Computed values

HSE06 run on Ti2RhC (R-3m), N substituting for C, 1 in 7 finished: density of states within about 0.4 eV of the Fermi level = 0.440 states/eV per atom
r2SCAN run on TiHfN2 (No. 166), Ti(Hf) (q = 0) center, 28-atom cell finished: density of states within about 0.4 eV of the Fermi level = 0.409 states/eV per atom
MS-PBEl run on Ta3Mn (P4/mmm), Hf substituting for Ta (13-fold site), 1 in 24 finished: density of states within about 0.4 eV of the Fermi level = 0.715 states/eV per atom
PBEsol run on Ni2Pt7Co2Fe3 (No. 123), Al(Pt) center (next to 8 Co and 4 Pt), 14.3% Al finished: density of states within about 0.4 eV of the Fermi level = 1.083 states/eV per atom, spin polarisation near the Fermi level = -33.70 %, net spin moment of the cell = 13.8 μB, largest spin moment on one atom = 2.896 μB
vdW-DF2 run on TiHfSe2Te2 (No. 156) finished: density of states within about 0.4 eV of the Fermi level = 0.430 states/eV per atom
SCAN run on MoPd9Ag2 (P4/mmm) finished: density of states within about 0.4 eV of the Fermi level = 0.925 states/eV per atom
HISS run on rhombohedral NiLaO3, Cr(Ni) center, 1 in 8 finished: density of states within about 0.4 eV of the Fermi level = 0.046 states/eV per atom, spin polarisation near the Fermi level = 100 %, net spin moment of the cell = 10 μB, largest spin moment on one atom = 2.579 μB
r²SCAN+SOC run on MoNb5Ti2 (No. 139) finished: density of states within about 0.4 eV of the Fermi level = 1.390 states/eV per atom
AM05 run on AlAg2Te3 (No. 9), v(Te) (q = 0) center (site 3 of 3), 36-atom cell finished: density of states within about 0.4 eV of the Fermi level = 0.426 states/eV per atom
r2SCAN run on IrTa (No. 51), Mo(Ta) center (site 2 of 2), 1 in 12 finished: density of states within about 0.4 eV of the Fermi level = 0.695 states/eV per atom
PBEsol run on ScSrAs (No. 139), Na(Sr) center, 1 in 10 finished: density of states within about 0.4 eV of the Fermi level = 1.011 states/eV per atom
optB88-vdW run on In2Pt9Mo (No. 123) finished: density of states within about 0.4 eV of the Fermi level = 0.635 states/eV per atom
r2SCAN run on Fe4MnSc (No. 216), Os(Fe) center, 1 in 16 finished: density of states within about 0.4 eV of the Fermi level = 0.996 states/eV per atom, spin polarisation near the Fermi level = -40.40 %, net spin moment of the cell = 46.98 μB, largest spin moment on one atom = 3.793 μB
HSE06 run on hexagonal ZrO (P-62m), Li substituting for Zr (3-fold site), 1 in 18 finished: density of states within about 0.4 eV of the Fermi level = 0.188 states/eV per atom
HSE06 run on TiNb2Ta3C6 (No. 1) finished: density of states within about 0.4 eV of the Fermi level = 0.272 states/eV per atom
HSE12s run on TiMoSe3Te (P3m1) finished: density of states within about 0.4 eV of the Fermi level = 0.221 states/eV per atom
r²SCAN+D3(BJ) run on VWS3Se (No. 156), Se(i) (q = 0) center, 36-atom cell finished: density of states within about 0.4 eV of the Fermi level = 0.225 states/eV per atom, spin polarisation near the Fermi level = -37.34 %, net spin moment of the cell = 5.476 μB, largest spin moment on one atom = 0.882 μB
mBEEF run on CaScIn6 (P4/mmm), neutral Ca interstitial, 32-atom cell finished: density of states within about 0.4 eV of the Fermi level = 0.467 states/eV per atom
r2SCAN run on B20 PtAl (P213), Cr substituting for Pt, 1 in 32 finished: density of states within about 0.4 eV of the Fermi level = 0.167 states/eV per atom, spin polarisation near the Fermi level = 1.35 %, net spin moment of the cell = 4.703 μB, largest spin moment on one atom = 3.663 μB
r²SCAN+SOC run on BiCu3S4 (No. 121), v(Bi) (q = 0) center, 32-atom cell finished: density of states within about 0.4 eV of the Fermi level = 0.693 states/eV per atom
r²SCAN+D3(BJ)-ATM run on MoSc5N6 (No. 12), O(N) center (site 2 of 2), 1 in 18 finished: density of states within about 0.4 eV of the Fermi level = 0.369 states/eV per atom
HSE06 run on Sr2CaIr (Pnma) finished: density of states within about 0.4 eV of the Fermi level = 0.424 states/eV per atom
PBEsol run on omega-phase titanium, Sr(Ti) center (11-fold site), 1 in 36 finished: density of states within about 0.4 eV of the Fermi level = 1.204 states/eV per atom
PBEsol run on rock salt indium monotelluride, Si(In) center, 1 in 16 finished: density of states within about 0.4 eV of the Fermi level = 0.416 states/eV per atom